CuBiFr2Cl6 (Fm-3m); r2SCAN+rVV10 shifted to the HSE06 gap; RI (long-wavelength limit) 2.13; electronic contribution to the dielectric constant 4.55; refractive index at 589 nm 2.30; direct-transition absorption onset at α = 1 × 10⁴ cm⁻¹ 3.15 eV; calculated offset of the absorption onset above the band gap 1.05 eV; direct-transition absorption onset at α = 10 × 10⁴ cm⁻¹ 3.20 eV
V6O7F5 (P1); r2SCAN+U shifted to the HSE06 gap; RI (long-wavelength limit) 2.35; electronic contribution to the dielectric constant 5.51; refractive index at 589 nm 2.61; long-wavelength birefringence 0.448; optical anisotropy Δn (589 nm) 0.275; direct-transition absorption onset at α = 1 × 10⁴ cm⁻¹ 1.93 eV
ordered Cs0.5K0.5LiSe (P4mm); r2SCAN+rVV10 shifted to the HSE06 gap; RI (long-wavelength limit) 2.01; electronic contribution to the dielectric constant 4.05; refractive index at 589 nm 2.10; long-wavelength birefringence 0.022; optical anisotropy Δn (589 nm) 0.029; Abbe's number 15
rhombohedral perovskite AlBiO3; r2SCAN shifted to the HSE06 gap + spin-orbit coupling; RI (long-wavelength limit) 2.35; electronic contribution to the dielectric constant 5.52; refractive index at 589 nm 2.45; long-wavelength birefringence 0.066; optical anisotropy Δn (589 nm) 0.089; Abbe's number 18
LiBaBiSe3 (P21/m); r2SCAN shifted to the HSE06 gap + spin-orbit coupling; RI (long-wavelength limit) 2.97; electronic contribution to the dielectric constant 8.85; refractive index at 589 nm 3.70; long-wavelength birefringence 0.183; optical anisotropy Δn (589 nm) 0.469; direct-transition absorption onset at α = 1 × 10⁴ cm⁻¹ 1.56 eV
HoPr2K3Se6 (C2/m); r2SCAN+rVV10 shifted to the HSE06 gap; RI (long-wavelength limit) 2.29; electronic contribution to the dielectric constant 5.24; refractive index at 589 nm 2.45; long-wavelength birefringence 0.138; optical anisotropy Δn (589 nm) 0.192; Abbe's number 10
Sr4Fe3MoO12 (Im-3m); r2SCAN+U shifted to the HSE06 gap; RI (long-wavelength limit) 2.63; electronic contribution to the dielectric constant 6.91; refractive index at 589 nm 2.30; direct-transition absorption onset at α = 1 × 10⁴ cm⁻¹ 1.33 eV; calculated offset of the absorption onset above the band gap 0.01 eV; direct-transition absorption onset at α = 10 × 10⁴ cm⁻¹ 1.67 eV
Rb3Mg2I2Br5 (I4/mmm); r2SCAN shifted to the HSE06 gap + spin-orbit coupling; RI (long-wavelength limit) 1.80; electronic contribution to the dielectric constant 3.24; refractive index at 589 nm 1.84; long-wavelength birefringence 0.021; optical anisotropy Δn (589 nm) 0.026; Abbe's number 30
Pa2O4Se (R-3m); r2SCAN shifted to the HSE06 gap; RI (long-wavelength limit) 3.00; electronic contribution to the dielectric constant 9.00; refractive index at 589 nm 3.64; long-wavelength birefringence 0.031; optical anisotropy Δn (589 nm) 0.162; direct-transition absorption onset at α = 1 × 10⁴ cm⁻¹ 1.93 eV
Ti4Ca4O11 (Pm); r2SCAN+U shifted to the HSE06 gap; RI (long-wavelength limit) 2.75; electronic contribution to the dielectric constant 7.55; refractive index at 589 nm 2.00; long-wavelength birefringence 0.643; optical anisotropy Δn (589 nm) 0.219; direct-transition absorption onset at α = 1 × 10⁴ cm⁻¹ 0.99 eV
TmLiFr2At6 (Fm-3m); r2SCAN+rVV10 shifted to the HSE06 gap (remark: 4f levels left out); RI (long-wavelength limit) 2.13; electronic contribution to the dielectric constant 4.53; refractive index at 589 nm 2.24; Abbe's number 13; direct-transition absorption onset at α = 1 × 10⁴ cm⁻¹ 3.59 eV; calculated offset of the absorption onset above the band gap 0.16 eV
MnK2Te2 (Ibam); r2SCAN+rVV10 shifted to the HSE06 gap; RI (long-wavelength limit) 2.14; electronic contribution to the dielectric constant 4.57; refractive index at 589 nm 2.28; long-wavelength birefringence 0.103; optical anisotropy Δn (589 nm) 0.139; Abbe's number 10
Sn4Zn3BaO12 (Im-3); r2SCAN shifted to the HSE06 gap; RI (long-wavelength limit) 2.01; electronic contribution to the dielectric constant 4.03; refractive index at 589 nm 2.06; Abbe's number 27; direct-transition absorption onset at α = 1 × 10⁴ cm⁻¹ 3.63 eV; calculated offset of the absorption onset above the band gap 0.67 eV
HfCs2Cl5F (I4mm); r2SCAN+rVV10 shifted to the HSE06 gap; RI (long-wavelength limit) 1.71; electronic contribution to the dielectric constant 2.91; refractive index at 589 nm 1.73; long-wavelength birefringence 0.035; optical anisotropy Δn (589 nm) 0.039; Abbe's number 41
WCd2MgO6 (P2_1/c); r2SCAN shifted to the HSE06 gap; RI (long-wavelength limit) 2.21; electronic contribution to the dielectric constant 4.87; refractive index at 589 nm 2.29; long-wavelength birefringence 0.042; optical anisotropy Δn (589 nm) 0.048; Abbe's number 20
C15H13NO2 (P-1); r2SCAN+rVV10 shifted to the HSE06 gap; RI (long-wavelength limit) 2.09; electronic contribution to the dielectric constant 4.35; refractive index at 589 nm 2.60; long-wavelength birefringence 1.068; optical anisotropy Δn (589 nm) 2.045; direct-transition absorption onset at α = 1 × 10⁴ cm⁻¹ 2.29 eV